Simulation summary

| crystal | symmetry | system | functional | remark | result |
|---|---|---|---|---|---|
| amorphous InGaZnO4 with 6.9 OH groups/nm² | - | adsorbed product of the step O-AlMe2* + H2O → O-AlMe(OH)* + CH4 (earlier: AlMe3 monomer binds at O-H and loses Me as CH4), adsorbed at an areal density of 0.86/nm² | r2SCAN on r2SCAN+rVV10 geometries | one small patch, and a learned potential made the glass; the surface is metastable, as it has a lower form; the product may have lower forms | shift of the vacuum level by the adsorbate (relative to the adsorbate-free surface) 0.46 eV |
| the reaction Ta(NH)Cl4* → Ta(NH)Cl3* + Cl* on N-terminated ε-TaN(10-11) | - | - | harmonic transition-state theory on RPBE//rev-vdW-DF2 | the path may not begin at the reactant's pose | log10 of the backward rate constant in s⁻¹ (300 °C, per site at unit coverages) -1.1 |
| amorphous In-Ga oxide (In:Ga = 3:1) | - | In atom (with a share of the trapped electrons; neighbours O at 2.12, 2.13, 2.14 and 2.34 Å; nearest metal In at 3.00 Å; 1.79 Å from the defect) at an O vacancy (charge 0; the missing O was bonded to 3 In; nearest metals In at 1.8 Å, In at 2.2 Å, In at 2.3 Å, In at 2.8 Å and Ga at 3.8 Å) | r²SCAN | not checked against measurements; a learned potential made the glass; with the core hole its sign may differ | initial-state In 1s binding-energy shift (relative to its element's mean in the defect-free film) 0.50 eV; initial-state In 1s binding-energy shift (relative to the same atom without the defect) 0.38 eV |
| H3PO4-induced Si–O scission of Si(NH2)3-OSiH3 (SiON cluster model) in water | - | 3 added explicit waters, c(etchant) = 1 mol/L, along the associative path | B3LYP-D4/C-PCM | this method missed its lab check; probably overstates the barrier, as another protonated group would leave first | Gibbs energy rise at 25 °C (between the two points that set ωB97M-V's barrier) 88.8 kJ/mol |
| monoclinic hafnia | P21/c, no. 14 | Cr substitutional on Hf, charge +1, spin 1/2, about C1 symmetry, nucleus: O with 1 Cr at 1.83 Å and 2 Hf at 2.10 to 2.12 Å, 1.83 Å from the atom with the most spin | HSE | - | principal ¹⁷O hyperfine value (smallest in size) 5.09 MHz; principal ¹⁷O hyperfine value (middle in size) -8.07 MHz; principal ¹⁷O hyperfine value (largest in size) 16.8 MHz; core-polarization part of the isotropic ¹⁷O hyperfine coupling -4.02 MHz |
| gas-phase ligand exchange Ru(C2H5)Cp(CO)2 + AlCl3 → RuCpCl(CO)2 + Al(C2H5)Cl2 | - | - | r2SCAN-D4//ωB97X-D3(BJ) | not checked against measurements; the saddle lies below the separated products | activation enthalpy at 298 K (from separated reactants, singlet path) 41.1 kJ/mol |
| abstraction reaction WCl6 + CH3 → WCl5 + CH3Cl in the gas phase | - | - | transition-state theory with Eckart tunneling on ωB97M-V//ωB97X-D3(BJ) | not checked against measurements; overstated, as the saddle lies below the reactants; strong spin-orbit coupling is left out | log10 of the rate constant in cm³ molecule⁻¹ s⁻¹ (100 °C, high-pressure limit) -11.8; log10 of the rate constant in cm³ molecule⁻¹ s⁻¹ (200 °C, high-pressure limit) -11.6; log10 of the rate constant in cm³ molecule⁻¹ s⁻¹ (300 °C, high-pressure limit) -11.5; log10 of the rate constant in cm³ molecule⁻¹ s⁻¹ (400 °C, high-pressure limit) -11.4 |
| cubic In2 Li1 Ru1 | Fm-3m, no. 225 | - | RPBE | not checked against measurements | Fermi surface area summed over both spins 29.5 Å⁻²; mean Fermi velocity 6.85 ×10⁵ m/s; density of states at the Fermi level 0.527 states/(eV atom) |